* Na3TlO2 (space group Pnma): DFT (r2SCAN) mean Bader charge (Na) 0.84 e, mean Bader charge (Tl) 0.34 e, mean Bader charge (O) -1.42 e
* orthorhombic Ba₂FeSe₃ (space group Pnma): r2SCAN+rVV10 mean Bader charge (Ba) 1.44 e, mean Bader charge (Fe) 0.84 e, mean Bader charge (Se) -1.24 e
* monoclinic Hf₂TiNi₂Pd₂As₄ (space group Pm): DFT (r2SCAN) mean Bader charge (Hf) 1.73 e, mean Bader charge (Ti) 1.44 e, mean Bader charge (Ni) -0.22 e, mean Bader charge (Pd) -0.50 e, mean Bader charge (As) -0.86 e
* tetragonal FePt₁₂Sn₃ (space group P4/mmm): DFT (r2SCAN) mean Bader charge (Fe) 1.08 e, mean Bader charge (Pt) -0.40 e, mean Bader charge (Sn) 1.24 e
* monoclinic YMnInSe₃ (space group P2₁/m): r2SCAN+rVV10 mean Bader charge (Y) 1.94 e, mean Bader charge (Mn) 1.02 e, mean Bader charge (In) 0.65 e, mean Bader charge (Se) -1.20 e
* orthorhombic La₂Si₄CN₆ (space group Pnma): DFT (r2SCAN) mean Bader charge (La) 2.02 e, mean Bader charge (Si) 3.08 e, mean Bader charge (C) -2.87 e, mean Bader charge (N) -2.25 e
* monoclinic tungstic oxide (WO₃) (space group Pm): DFT (r2SCAN) mean Bader charge (W) 3.16 e, mean Bader charge (O) -1.05 e
* KAuSn3 (space group I4mm): DFT (r2SCAN) mean Bader charge (K) 0.78 e, mean Bader charge (Au) -0.95 e, mean Bader charge (Sn) 0.06 e
* Sc5Pd2Ga5 (space group Immm): DFT (r2SCAN) mean Bader charge (Sc) 1.48 e, mean Bader charge (Pd) -1.40 e, mean Bader charge (Ga) -0.92 e
* tetragonal Hf₅SnSb₂ (space group I4/mcm): DFT (r2SCAN) mean Bader charge (Hf) 0.96 e, mean Bader charge (Sn) -1.44 e, mean Bader charge (Sb) -1.67 e
* Mg2CuGa2 (space group C2/m): DFT (r2SCAN) mean Bader charge (Mg) 1.56 e, mean Bader charge (Cu) -0.92 e, mean Bader charge (Ga) -1.10 e
* tetragonal Ca₅AgGa₂ (space group I4/mcm): DFT (r2SCAN) mean Bader charge (Ca) 1.27 e, mean Bader charge (Ag) -2.16 e, mean Bader charge (Ga) -2.09 e